DFT results

Mg3WO6 [R3, No. 146] by DFT-PBEsol → formation enthalpy -2.6 eV atom⁻¹
Zn2SiO4 [I-42d, No. 122] by SevenNet-0 (machine-learned potential) → formation enthalpy -2.1 eV atom⁻¹; vs expt.: Zn2SiO4 (R-3): formation enthalpy -1636.7 kJ/mol (298 K)
C3H3IN2O3 [P21/m, No. 11] by rVV10 → formation enthalpy -0.1 eV atom⁻¹
MnRuFeAl [F-43m, No. 216] by optPBE-vdW (remark: not the ground state) → formation enthalpy -0.3 eV atom⁻¹
Pd2NiSi2 [P3m1, No. 156] by DFT-PBEsol → formation enthalpy -0.2 eV atom⁻¹
Ta3Rh [Cmcm, No. 63] by hybrid DFT (HSE06) → formation enthalpy -0.3 eV atom⁻¹
TiNbSi2As2 [P4mm, No. 99] by RPA@r2SCAN → formation enthalpy -0.6 eV atom⁻¹
LuTlSe2 [R-3m] by DFT (r2SCAN) → formation enthalpy -1.6 eV atom⁻¹
C4H12AgN2O6 [C2/c] by r2SCAN+D3(BJ) → formation enthalpy -0.6 eV atom⁻¹
Al4N2PSb [Cm, No. 8] by PET-OMat-S (machine-learned potential) (remark: doubtful: it includes the strain energy of another functional's geometry) → formation enthalpy -0.1 eV atom⁻¹
Sr6ZnGa [Cmmm, No. 65] by DFT (LDA) → formation enthalpy -0.1 eV atom⁻¹
Hf5ZrAlAs2 [Amm2] by rev-vdW-DF2 (remark: doubtful: it includes the strain energy of another functional's geometry) → formation enthalpy -0.6 eV atom⁻¹
TaNb3AsP3 [Cm, No. 8] by PET-MAD-S 1.6 (machine-learned potential) → formation enthalpy -1.0 eV atom⁻¹
CuAgTlAlS4 [I-4, No. 82] by DFT (r2SCAN) → formation enthalpy -0.6 eV atom⁻¹
RhAl3 [P63/mmc, No. 194] by DFT (r2SCAN) → formation enthalpy -0.7 eV atom⁻¹
RhCu2Al4 [Cmmm, No. 65] by MS0 → formation enthalpy -0.6 eV atom⁻¹
In3GaP2Sb2 [Pm, No. 6] by LAK (remark: doubtful: it includes the strain energy of another functional's geometry) → formation enthalpy -0.3 eV atom⁻¹
C10H10F6IN2P [C2/m, No. 12] by r2SCAN+D4 → formation enthalpy -0.7 eV atom⁻¹
TaNi [Pnma] by DFT (LDA) (remark: doubtful: it includes the strain energy of another functional's geometry) → formation enthalpy -0.2 eV atom⁻¹
LaOs2Hg2C [P4/mmm, No. 123] by DFT (r2SCAN) → formation enthalpy 0.1 eV atom⁻¹
MnRh2Si [Fm-3m, No. 225] by SevenNet-0 (machine-learned potential) → formation enthalpy -0.6 eV atom⁻¹
P2S3 [P21/c, No. 14] by DFT (LDA) (remark: doubtful: it includes the strain energy of another functional's geometry) → formation enthalpy -0.2 eV atom⁻¹; vs expt.: P2S3 (phase not stated): formation enthalpy -19.2 kcal/mol (298 K)
Zn2Ge2PAs3 [P1, No. 1], P1 order by hybrid DFT (HSE06) (remark: doubtful: it includes the strain energy of another functional's geometry) → formation enthalpy -0.2 eV atom⁻¹
GaIn2N3 [Amm2, No. 38] by PET-MAD-S 1.6 (machine-learned potential) → formation enthalpy -0.1 eV atom⁻¹
TiGeO4 [I-4m2, No. 119] by hybrid DFT (HSE06) (remark: doubtful: it includes the strain energy of another functional's geometry) → formation enthalpy -2.5 eV atom⁻¹
Pd3Ga7 [Im-3m, No. 229] by SevenNet-l3i5 (machine-learned potential) → formation enthalpy -0.4 eV atom⁻¹
Ta2Ru4NiPt [P4/mmm] by SevenNet-0 (machine-learned potential) → formation enthalpy -0.3 eV atom⁻¹
Na2ScTiO4 [P2/m, No. 10] by optB88-vdW (remark: doubtful: it includes the strain energy of another functional's geometry) → formation enthalpy -3.1 eV atom⁻¹
Y2N3 [P-3m1, No. 164] by DFT (LDA) → formation enthalpy -0.8 eV atom⁻¹
Hf3Ru2Ni [I4/mmm, No. 139], I4/mmm order with 67% unlike pairs by hybrid DFT (HSE06) (remark: doubtful: it includes the strain energy of another functional's geometry) → formation enthalpy -0.7 eV atom⁻¹
MgTiGa2 [P4/mmm, No. 123] by DFT (r2SCAN) → formation enthalpy -0.4 eV atom⁻¹
ZrMnGe [I4/mmm, No. 139] by DFT-PBEsol → formation enthalpy -0.6 eV atom⁻¹